We ran r2SCAN+D3(BJ) on orthorhombic AlGaS₃ (space group Cmc2₁, #36) and found that its unit-cell edge length a is 3.594 Å, its unit cell dimension b is 18.47 Å, its unit-cell edge length c is 5.864 Å, its theoretical density is 3.291 g/cm3, its nearest-neighbor distance averaged over all atoms is 2.275 Å and its mean separation ⟨d⟩ between sulfur and its 3 closest neighbors is 2.355 Å.